Relaxed structures from a DFT study of these cases:
- a Ga dangling bond (backed by three N) with Ge in place of the Ga near the interface of SiO2 on the polar faces of GaN
- a Ga dangling bond (backed by three N) near the interface of SiO2 on the polar faces of GaN

They can include metastable forms and reference structures, such as a clean host or a free molecule. Learned potentials proposed many of the starting structures, and made any amorphous part.

A periodic cell (Ga78GeH5N75O73Si33, charge -1, net moment 1 μB), relaxed in HSE06:
265
Lattice="11.4786 0 0 -0.4415 11.4701 0 0.483 -0.349 25.1699" pbc="T T T"
N 2.317 8.883 0.438
N 8.471 7.24 0.513
N 4.61 11.152 0.61
N 9.397 4.217 0.701
N 6.264 4.913 0.742
N 3.24 5.767 0.718
N 0.132 6.512 0.726
N 5.426 8.05 0.694
N 1.907 0.494 0.85
N 10.726 9.599 0.828
N 7.735 10.39 0.85
N 10.329 1.222 0.906
N 7.215 1.959 0.898
N 1.027 3.502 0.851
N 4.131 2.754 0.965
Ga 4.088 9.386 1.225
Ga 8.029 5.466 1.271
Ga 1.896 7.096 1.27
Ga 10.271 7.772 1.263
Ga 7.214 8.584 1.335
Ga 1.045 10.122 1.325
Ga 6.774 0.149 1.397
Ga 3.736 0.918 1.362
Ga 8.994 2.466 1.443
Ga 2.783 4.027 1.438
Ga 11.138 4.771 1.371
Ga 5.016 6.236 1.373
Ga 0.579 1.737 1.502
Ga 5.9 3.22 1.528
Ga 9.471 10.923 1.499
N 1.921 7.082 3.243
N 10.272 7.811 3.244
N 4.114 9.352 3.218
N 6.777 0.155 3.35
N 3.701 0.923 3.33
N 11.167 4.757 3.321
N 8.083 5.528 3.254
N 5.013 6.29 3.308
N 7.214 8.571 3.28
N 1.043 10.104 3.279
N 0.605 1.711 3.414
N 8.977 2.471 3.387
N 5.897 3.224 3.435
N 2.791 4.012 3.365
N 9.441 10.881 3.415
Ga 3.241 5.808 3.943
Ga 0.143 6.558 3.905
Ga 8.529 7.292 3.943
Ga 5.438 8.084 3.926
Ga 2.371 8.85 3.933
Ga 1.933 0.412 3.969
Ga 10.313 1.204 4.033
Ga 7.22 1.935 4.021
Ga 4.113 2.712 4
Ga 1.023 3.506 3.998
Ga 9.397 4.27 3.973
Ga 6.341 5.03 3.986
Ga 10.763 9.577 3.956
Ga 7.662 10.349 3.982
Ga 4.568 11.113 3.966
N 1.924 0.415 5.911
N 7.217 1.947 5.95
N 4.119 2.723 5.936
N 1.029 3.494 5.92
N 9.4 4.268 5.917
N 6.338 5.032 5.927
N 3.263 5.803 5.878
N 0.157 6.557 5.866
N 8.534 7.302 5.898
N 5.458 8.082 5.889
N 2.381 8.86 5.885
N 10.774 9.592 5.901
N 7.672 10.353 5.929
N 4.577 11.121 5.919
N 10.321 1.195 5.967
Ga 2.792 4.028 6.53
Ga 11.178 4.766 6.529
Ga 1.936 7.07 6.505
Ga 10.3 7.823 6.538
Ga 6.79 0.159 6.572
Ga 3.68 0.927 6.554
Ga 0.625 1.704 6.581
Ga 8.984 2.473 6.57
Ga 5.896 3.244 6.563
Ga 8.089 5.534 6.604
Ga 5.017 6.303 6.572
Ga 7.221 8.577 6.575
Ga 4.143 9.341 6.572
Ga 1.047 10.115 6.577
Ga 9.449 10.861 6.571
N 2.783 4.047 8.445
N 1.963 7.072 8.426
N 6.805 0.165 8.514
N 3.677 0.937 8.49
N 0.654 1.709 8.52
N 8.983 2.462 8.496
N 5.895 3.25 8.504
N 11.176 4.754 8.457
N 5.032 6.3 8.527
N 10.293 7.827 8.479
N 7.235 8.581 8.531
N 4.165 9.341 8.534
N 1.055 10.121 8.536
N 9.474 10.857 8.512
N 8.078 5.527 8.564
Ga 0.19 6.553 9.002
Ga 10.349 1.204 9.115
Ga 7.215 1.966 9.147
Ga 4.085 2.763 9.055
Ga 9.426 4.234 9.149
Ga 2.37 8.826 9.138
Ga 4.58 11.167 9.107
Ga 1.94 0.43 9.246
Ga 1.05 3.517 9.158
Ga 6.304 5.009 9.241
Ga 3.253 5.789 9.168
Ga 8.549 7.309 9.202
Ga 5.497 8.053 9.207
Ga 10.784 9.575 9.203
Ga 7.711 10.37 9.176
N 4.011 2.815 10.934
N 0.249 6.572 10.867
N 10.371 1.208 11.002
N 7.178 1.972 11.09
N 1.045 3.582 11.099
N 9.418 4.206 11.088
N 3.27 5.774 11.082
N 2.421 8.826 11.082
N 7.762 10.387 11.108
N 4.572 11.191 11.061
N 6.258 4.981 11.249
N 8.544 7.291 11.18
N 5.516 8.077 11.222
N 10.825 9.506 11.193
N 1.982 0.421 11.257
Ga 4.173 9.389 11.457
Ga 11.175 4.875 11.597
Ga 10.383 7.646 11.649
Ga 6.827 0.176 11.712
Ga 3.77 1.076 11.705
Ga 9.003 2.396 11.716
Ga 5.758 3.136 11.698
Ga 9.563 10.906 11.718
Ga 8.071 5.459 11.758
Ga 1.937 7.027 11.759
Ga 0.59 1.759 11.889
Ga 7.3 8.649 11.894
Ga 1.11 10.068 11.885
Ge 2.775 4.04 12.007
Ga 4.943 6.293 11.952
O 10.669 6.018 13.075
O 4.9 2.016 13.168
H 1.735 6.901 13.27
O 10.578 -0.178 13.41
O 8.83 1.841 13.435
O 6.046 11.14 13.392
O 8.203 5.299 13.548
O 1.389 9.645 13.625
O 7.414 8.927 13.7
O 4.755 6.407 13.781
Si 9.629 5.533 14.235
Si 9.633 0.759 14.33
Si 6.917 10.286 14.441
Si 4.916 2.371 14.771
O 6.021 3.575 14.881
O 10.109 4.177 14.947
Si 2.264 9.431 14.936
O 3.091 8.041 14.989
O 3.36 10.634 14.982
O 8.144 11.189 15.023
Si 3.869 6.63 15.111
O 3.459 2.872 15.253
O 2.761 5.426 15.259
O 9.614 6.75 15.307
O 10.498 1.58 15.444
O 5.347 1.126 15.699
O 0.932 3.41 15.681
O 5.867 10.075 15.675
Si 10.839 3.095 15.894
Si 2.437 3.963 15.871
O 7.335 5.759 16.038
Si 4.589 11.022 15.961
Si 6.74 4.236 16.17
O 1.381 9.503 16.276
Si 8.482 6.862 16.437
O 4.724 6.681 16.536
O 7.858 3.212 16.708
O 8.111 8.431 16.658
O 10.376 9.85 16.884
O 5.594 4.357 17.314
O 10.306 3.249 17.446
O 2.607 4.073 17.459
Si 0.379 9.565 17.502
Si 8.898 9.583 17.492
O 4.134 10.792 17.496
O 7.946 10.866 17.722
Si 5.226 5.846 17.852
O 9.069 6.402 17.873
Si 8.786 3.116 18.037
O 0.437 8.155 18.322
O 0.823 10.775 18.508
O 6.556 6.337 18.696
O 8.521 1.738 18.825
Si 2.684 4.808 18.872
O 4.021 5.729 18.921
Si 4.789 -0.202 19.019
Si 7.912 0.256 19.015
O 9.265 9.129 19.012
O 8.336 4.282 19.085
O 1.403 5.766 19.129
Si 8.095 5.888 19.06
O 6.324 0.255 19.184
O 3.901 1.13 19.272
Si 0.937 7.251 19.568
O 2.772 3.599 19.923
Si 1.11 -0.199 20.048
O 3.938 10.025 20.001
O 2.231 7.967 20.22
O 1.585 1.324 20.33
Si 3.045 2.06 20.288
Si 9.347 10.049 20.346
O 8.061 11.019 20.358
O 10.604 11.057 20.449
O 8.567 6.541 20.456
O 11.195 7.071 20.642
Si 2.797 9.313 20.916
O 1.566 10.353 21.021
Si 9.731 7.311 21.279
O 9.437 8.895 21.457
O 3.922 2.188 21.641
O 5.34 0.062 22.346
O 3.214 8.898 22.435
Si 4.819 1.506 22.785
O 9.636 6.748 22.819
O 5.722 8.992 23.419
O 6.035 2.28 23.531
O 4.939 4.522 23.497
O 11.072 4.624 23.545
O 1.116 7.679 23.541
O 9.809 2.259 23.616
O 8.374 4.424 23.638
O 2.347 5.082 23.565
O 1.133 1.198 23.739
O 6.979 6.595 23.664
O 7.799 -0.225 23.813
O 4.286 6.948 23.818
Si 2.302 8.716 23.783
O 8.324 8.663 23.837
Ga 5.611 10.735 23.786
O 9.917 10.675 23.83
O 3.703 1.085 23.95
Ga 0.778 5.922 23.939
Si 8.532 7.079 23.949
O 1.699 10.231 23.865
Si 9.807 3.795 24.05
Ga 6.613 4.029 23.96
Ga 10.868 0.914 24.107
Si 3.794 5.418 24.096
Si 5.746 7.593 24.099
Si 2.333 0.306 24.266
Si 8.455 10.194 24.255
H 7.675 1.571 25.045
H 1.518 3.099 25
H 11.153 9.367 24.983
H 4.689 2.417 25.12

A periodic cell (Ga78GeH5N75O73Si33, charge -2), relaxed in HSE06:
265
Lattice="11.4786 0 0 -0.4415 11.4701 0 0.483 -0.349 25.1699" pbc="T T T"
N 2.32 8.888 0.43
N 8.475 7.246 0.507
N 4.614 11.157 0.602
N 9.401 4.222 0.69
N 6.268 4.918 0.73
N 3.244 5.771 0.709
N 0.136 6.516 0.718
N 5.431 8.056 0.686
N 1.911 0.499 0.84
N 1.032 3.507 0.841
N 10.73 9.605 0.819
N 7.74 10.396 0.841
N 10.333 1.227 0.896
N 7.22 1.964 0.888
N 4.137 2.759 0.955
Ga 4.092 9.391 1.224
Ga 8.034 5.471 1.269
Ga 1.9 7.101 1.267
Ga 10.276 7.777 1.263
Ga 7.219 8.59 1.334
Ga 1.049 10.128 1.323
Ga 6.779 0.156 1.396
Ga 3.74 0.923 1.36
Ga 9 2.471 1.44
Ga 2.788 4.031 1.434
Ga 11.143 4.775 1.369
Ga 5.021 6.241 1.369
Ga 0.584 1.742 1.498
Ga 5.905 3.225 1.522
Ga 9.476 10.929 1.496
N 8.089 5.533 3.245
N 1.927 7.088 3.233
N 10.278 7.817 3.237
N 4.12 9.358 3.209
N 6.784 0.161 3.342
N 3.708 0.927 3.32
N 11.173 4.762 3.312
N 5.021 6.295 3.299
N 7.221 8.577 3.274
N 1.049 10.11 3.271
N 0.611 1.717 3.404
N 8.984 2.476 3.377
N 5.906 3.23 3.424
N 2.798 4.017 3.356
N 9.447 10.887 3.407
Ga 3.248 5.814 3.942
Ga 0.149 6.563 3.906
Ga 8.536 7.297 3.944
Ga 5.445 8.089 3.927
Ga 2.377 8.856 3.933
Ga 1.939 0.418 3.971
Ga 10.321 1.21 4.035
Ga 7.229 1.942 4.021
Ga 4.121 2.717 3.998
Ga 1.029 3.511 3.998
Ga 9.404 4.275 3.974
Ga 6.348 5.035 3.987
Ga 10.769 9.583 3.958
Ga 7.67 10.356 3.984
Ga 4.575 11.119 3.967
N 1.93 0.421 5.902
N 7.228 1.953 5.943
N 4.13 2.727 5.924
N 1.037 3.5 5.911
N 9.408 4.273 5.909
N 6.348 5.037 5.92
N 3.271 5.811 5.868
N 0.165 6.564 5.857
N 8.543 7.307 5.892
N 5.468 8.088 5.882
N 2.389 8.866 5.877
N 10.781 9.598 5.894
N 7.68 10.359 5.923
N 4.586 11.126 5.911
N 10.33 1.202 5.959
Ga 2.802 4.033 6.528
Ga 11.187 4.772 6.534
Ga 1.943 7.076 6.507
Ga 10.309 7.829 6.543
Ga 6.799 0.167 6.576
Ga 3.685 0.932 6.558
Ga 0.633 1.711 6.595
Ga 8.996 2.478 6.579
Ga 5.906 3.248 6.568
Ga 8.099 5.538 6.611
Ga 5.027 6.309 6.574
Ga 7.231 8.583 6.58
Ga 4.151 9.347 6.574
Ga 1.055 10.123 6.583
Ga 9.459 10.871 6.578
N 2.804 4.054 8.428
N 11.184 4.763 8.449
N 1.97 7.077 8.421
N 6.816 0.174 8.508
N 3.685 0.942 8.479
N 0.666 1.719 8.519
N 8.997 2.47 8.494
N 5.911 3.256 8.5
N 5.046 6.307 8.519
N 10.301 7.833 8.477
N 7.245 8.588 8.528
N 4.175 9.347 8.528
N 1.063 10.126 8.526
N 9.484 10.865 8.507
N 8.089 5.533 8.564
Ga 0.198 6.555 9.013
Ga 4.095 2.766 9.053
Ga 2.377 8.834 9.141
Ga 4.588 11.179 9.108
Ga 10.37 1.214 9.158
Ga 7.234 1.972 9.159
Ga 1.069 3.526 9.178
Ga 9.442 4.237 9.161
Ga 6.314 5.014 9.246
Ga 3.263 5.792 9.165
Ga 8.558 7.315 9.207
Ga 5.506 8.059 9.211
Ga 10.794 9.587 9.203
Ga 7.723 10.38 9.184
Ga 1.943 0.441 9.283
N 4.024 2.813 10.925
N 0.247 6.597 10.875
N 10.367 1.209 11.021
N 7.187 1.981 11.096
N 1.095 3.663 11.067
N 9.433 4.212 11.093
N 3.297 5.798 11.067
N 2.438 8.82 11.08
N 7.764 10.384 11.108
N 4.596 11.198 11.051
N 2.017 0.391 11.243
N 8.553 7.297 11.185
N 5.527 8.082 11.222
N 10.834 9.523 11.183
N 6.271 4.987 11.25
Ga 4.185 9.402 11.45
Ga 11.205 4.873 11.607
Ga 10.39 7.676 11.637
Ga 6.84 0.182 11.714
Ga 3.758 1.073 11.693
Ga 9.034 2.386 11.729
Ga 5.759 3.135 11.692
Ga 9.576 10.931 11.714
Ga 8.088 5.456 11.76
Ga 1.951 7.027 11.751
Ga 4.95 6.298 11.95
Ga 7.306 8.657 11.897
Ga 1.129 10.083 11.869
Ge 2.769 4.052 11.991
Ga 0.622 1.819 12.264
O 10.694 5.988 13.097
O 4.904 2.012 13.165
H 1.764 6.875 13.262
O 8.794 1.817 13.447
O 6.023 11.115 13.383
O 10.036 11.192 13.457
O 8.21 5.296 13.553
O 1.368 9.601 13.611
O 7.401 8.916 13.712
O 4.747 6.412 13.787
Si 9.639 5.514 14.238
Si 9.586 0.732 14.345
Si 6.889 10.272 14.444
Si 4.902 2.36 14.761
O 6.006 3.564 14.895
Si 2.237 9.412 14.925
O 10.082 4.163 14.986
O 3.071 8.027 15.017
O 3.323 10.624 14.979
Si 3.854 6.617 15.11
O 8.075 11.197 15.071
O 3.448 2.857 15.257
O 2.747 5.412 15.266
O 9.611 6.736 15.314
O 10.453 1.55 15.471
O 5.327 1.11 15.693
O 0.914 3.391 15.722
O 5.824 10.044 15.667
Si 10.82 3.062 15.901
Si 2.422 3.944 15.868
Si 4.559 11.008 15.947
O 7.324 5.742 16.05
Si 6.729 4.219 16.179
O 1.35 9.495 16.266
Si 8.474 6.845 16.434
O 4.71 6.661 16.543
O 7.841 3.192 16.723
O 8.093 8.412 16.661
O 10.349 9.85 16.891
O 5.59 4.342 17.332
O 10.293 3.218 17.464
O 2.617 4.058 17.458
Si 0.356 9.562 17.494
Si 8.87 9.572 17.49
O 4.111 10.785 17.489
O 7.913 10.847 17.736
Si 5.215 5.832 17.856
O 9.058 6.391 17.877
Si 8.774 3.097 18.045
O 0.417 8.155 18.322
O 0.808 10.771 18.502
O 6.544 6.327 18.706
O 8.498 1.724 18.845
Si 2.675 4.799 18.865
O 4.013 5.717 18.932
Si 4.765 -0.205 19.008
Si 7.887 0.243 19.024
O 9.24 9.115 19.012
O 8.326 4.269 19.093
O 1.392 5.76 19.113
Si 8.084 5.875 19.06
O 6.299 0.248 19.194
O 3.878 1.129 19.26
Si 0.925 7.242 19.557
O 2.743 3.594 19.927
Si 1.091 -0.209 20.042
O 3.911 10.026 19.995
O 2.221 7.954 20.213
O 1.572 1.31 20.336
Si 3.029 2.055 20.282
Si 9.328 10.039 20.34
O 8.037 11.002 20.367
O 10.581 11.054 20.435
O 8.559 6.53 20.459
O 11.188 7.056 20.636
Si 2.777 9.304 20.909
O 1.536 10.331 21.016
Si 9.725 7.302 21.274
O 9.436 8.887 21.453
O 3.919 2.183 21.628
O 5.336 0.06 22.343
O 3.208 8.893 22.424
Si 4.818 1.507 22.774
O 9.636 6.748 22.817
O 5.724 8.995 23.409
O 6.037 2.284 23.512
O 4.941 4.526 23.488
O 11.074 4.628 23.533
O 1.112 7.686 23.537
O 9.818 2.264 23.602
O 8.376 4.42 23.624
O 2.35 5.092 23.555
O 1.136 1.2 23.727
O 6.983 6.6 23.658
O 7.801 -0.221 23.8
O 4.291 6.952 23.809
Si 2.303 8.719 23.779
O 8.328 8.669 23.828
Ga 5.613 10.738 23.784
O 9.919 10.681 23.817
O 3.703 1.097 23.941
Ga 0.779 5.927 23.936
Si 8.534 7.086 23.947
O 1.707 10.238 23.854
Si 9.81 3.798 24.041
Ga 6.614 4.032 23.954
Ga 10.873 0.918 24.102
Si 3.798 5.424 24.09
Si 5.75 7.599 24.094
Si 8.458 10.2 24.248
Si 2.337 0.312 24.26
H 7.682 1.574 25.035
H 1.523 3.104 24.991
H 11.157 9.372 24.974
H 4.691 2.42 25.111
